First-principles data

- bare AlN(10-10), S atom (in F3S; bonded to 3 F, and to N of the surface) of reacted SF6 (split into F3S (on N) and 3 × F (on Al)), coverage 1.08 per nm²: r²SCAN on r²SCAN+rVV10 geometries (remark: other products may be lower; less sure, as electrons probably drifted into a level that the hole pulls down) Bader charge of S (with the core hole, counting its charge) 2.62 e, adsorbate's gain of Bader electrons with the core hole (which overstates the charge transfer) 1.21
- 2H-tungsten disulphide (P6_3/mmc), Ti-for-W substitution, 2H polytype, at the measured lattice, charge -2, atom: S with 1 Ti at 2.40 Å and 2 W at 2.40 Å, 2.4 Å from the defect: DFT (r2SCAN) Bader charge of S (ground state) -0.78 e, change in the Bader charge of S (from the perfect crystal) -0.10 e